DFT results

crystal & space group & theory & remark & result \\
\hline
C8H13CuN5O7 & P-1, #2 & r2SCAN+rVV10 & - & average volume of copper atoms by Bader partitioning 10.9 Å³; average volume of carbon atoms by Bader partitioning 7.1 Å³; average volume of oxygen atoms by Bader partitioning 16.5 Å³; average volume of nitrogen atoms by Bader partitioning 14.1 Å³; average volume of hydrogen atoms by Bader partitioning 3.5 Å³ \\
cesium fluorosulfonate & P21/c, #14 & r²SCAN & - & effective mass of holes at 5° to the c-axis 23 m₀ \\
Cs2 Nd1 Pr1 S4 & P2/m, #10 & r2SCAN+rVV10 shifted to the HSE06 gap & 4f levels left out & absorption threshold for vertical transitions at α = 1 μm⁻¹ 3.35 eV; calculated E_onset − Eg 0.36 eV; absorption threshold for vertical transitions at α = 10 μm⁻¹ 3.52 eV; direct absorption coefficient at 589 nm 0.00 per μm; ideal solar cell efficiency for a 0.5 μm thick absorber with direct absorption only 1.8 % \\
ordered SrMg0.5Zn3.5 & P-4m2, #115 & r²SCAN & - & interband ε2 at 3 eV 7.4; interband ε2 at 5 eV 3.3 \\
TiCrAl6 & P4/mmm & r²SCAN & - & magnitude of the Cr quadrupole coupling constant 1.78 MHz; Cr NQR frequency ν_NQR (highest line) 0.889 MHz \\
Br1 Cl1 Hg2 Se1 & C2/m, #12 & HSE & - & calculated Eg 2.27 eV \\
C1 O5 Pu1 Tl1 & P63/mmc, #194 & r²SCAN & - & electron effective mass for density of states calculations 14 m₀; effective density of states in the conduction band at 300 K 1.4e+21 per cm³; energy separation to the next conduction band of the same spin 0.00 eV; effective mass of a hole (m*h) 43 m₀; density of states effective mass of holes 28 m₀; effective density of states at the valence band edge at 300 K 3.6e+21 per cm³ \\
Ac1 Co1 K1 O4 & P21/m, #11 & r2SCAN+U & - & me*[100] 10 m₀ \\
F4 Sn1 Tl2 & P21/m, #11 & r²SCAN & - & Tl 6s orbital occupancy per atom 1.8; occupied Tl 6s band centre relative to the VBM -3.33 eV; Tl 6p orbital occupancy per atom 0.5; occupied Tl 6p band centre relative to the VBM -3.79 eV; Sn 5s orbital occupancy per atom 1.6; occupied Sn 5s band centre relative to the VBM -3.96 eV \\
Na2 Pt1 S3 & C2/m, #12 & r²SCAN & - & electron effective mass m* 0.98 m₀ \\
NaZr2F8 & C2/m & r²SCAN & - & electric field gradient Vzz at Na 0.35 ×10²¹ V/m²; asymmetry parameter of the electric field gradient at Na 0.87; magnitude of the Na quadrupole coupling constant 0.874 MHz; Na NQR frequency ν_NQR (highest line) 0.490 MHz; electric field gradient Vzz at Zr 1.94 ×10²¹ V/m²; asymmetry parameter of the electric field gradient at Zr 0.80 \\
Fe1 H5 Zr2 & P4/ncc, #130 & r²SCAN & - & elastic tensor component C11 235 GPa; elastic tensor component C12 79.6 GPa; elastic tensor component C13 90.6 GPa; elastic tensor component C33 248 GPa; elastic tensor component C44 82.8 GPa; elastic tensor component C66 69.9 GPa \\